DFT results

| compound | space group | case | functional | result |
|---|---|---|---|---|
| KZnInAs2 | Pnma | (010) surface | r2SCAN+rVV10 | surface energy 0.59 J/m² |
| Ti5Ga2C3 | R-3m | (0001) surface | DFT-r2SCAN | surface energy 2.22 J/m² |
| TaON | Pmn21 | wavelength: 193 | HSE06 with independent particles, at long wavelengths | long-wave refractive index by independent particles on HSE06's bands 2.62; long-wave birefringence by independent particles on HSE06's bands 0.310 |
| SrLaAlGeO<sub>6</sub> | F-43m, No. 216 | - | DFT-HSE06 | theoretical least direct gap 5.33 eV; theoretical band gap with spin-orbit coupling 5.32 eV; density 6.44 g/cm³; energy above competing phases 57 meV/atom |
| LiCu<sub>3</sub>Ge<sub>2</sub>O<sub>6</sub> | C2/m, No. 12 | - | DFT-HSE06 | theoretical least direct gap 2.51 eV |
| RuSi2 | P4/mmm | spin-orbit: if heavy | phonons alone in r2SCAN, at 300 K | phonon-limited resistivity at 300 K 26.04 μΩ cm; mean free path of electrons at 300 K in r2SCAN, with any correction for spin-orbit coupling 9.5 nm |
| WB2P4 | P63/mmc | - | DFT-HSE06 | energy of formation -0.40 eV per atom |
| Be12BC5 | P4/nmm | - | DFT-r2SCAN | shear modulus 216 GPa; Young's modulus 473 GPa |
| Cs<sub>7</sub>Li<sub>4</sub>TlTa<sub>4</sub>O<sub>16</sub> | P1, No. 1 | - | r2SCANh | lowest optical vibration at Γ 19 cm⁻¹; highest vibration at Γ, with the longitudinal shift 886 cm⁻¹ |
| ThAu<sub>2</sub> | P6/mmm, No. 191 | - | DFT-r2SCAN | energy of formation -0.78 eV per atom |
| MgGeTeO<sub>6</sub> | P312, No. 149 | - | DFT-r2SCAN | density 5.47 g/cm³; energy above competing phases -2 meV/atom; cohesive energy 4.56 eV/atom |
| monoclinic Y3BiAl2O9 | P2_1/c | - | DFT-r2SCAN | energy of formation -3.25 eV per atom |